Computed values

Q: What does HSE give for a neutral Hf vacancy (V_{Hf}) in Ti₂Al₂Hf₂C₅ (R3̄m) (33 atoms per supercell, pure elements as reference) (remark: doubtful: it includes the strain energy of another functional's geometry)?
A: The formation energy E_f is 6.89 eV.

Q: What does r²SCAN give for a neutral Ir antisite on the Ge site (Ir_{Ge}) (site 3 of 3) in La₂Ir₃RhGe₄ (P4̄m2) (30 atoms per supercell, pure elements as reference)?
A: The formation energy E_f is 1.97 eV.

Task: estimate the PET-MAD-S 1.6 (machine-learned potential) result for a neutral Au vacancy (site 2 of 2) in MgAu6Ag (P-6m2) (24-atom cell, from the pure elements).
Answer: formation energy E_f 0.64 eV

Q: What does GGA-PBEsol give for a neutral Cd vacancy (site 3 of 7) in Cd7ZnSeTe7 (R3m) (48-atom cell, from the pure elements)?
A: The formation energy E_f is 2.34 eV.

Q: What does r²SCAN give for a neutral Zr antisite on the Hf site (Zr_{Hf}) (site 2 of 6) in Hf₆ZrNbN₈ (Cm) (48 atoms per supercell, pure elements as reference)?
A: The formation energy E_f is -0.18 eV.

Task: estimate the LDA result for a neutral In vacancy (V_{In}) in YInSe₃ (R3̄) (30 atoms per supercell, pure elements as reference) (remark: doubtful: it includes the strain energy of another functional's geometry).
Answer: formation energy E_f 4.49 eV

Task: estimate the BEEF-vdW result for a neutral Al vacancy (V_{Al}) (site 4 of 5) in Sr₂GaAl₇ (P4̄m2) (40 atoms per supercell, pure elements as reference) (remark: doubtful).
Answer: formation energy E_f 1.01 eV

Q: What does GGA-PBEsol give for a neutral Zn vacancy (V_{Zn}) (site 3 of 3) in Sr₄PdZn₃ (Pmm2) (32 atoms per supercell, pure elements as reference)?
A: The formation energy E_f is 0.70 eV.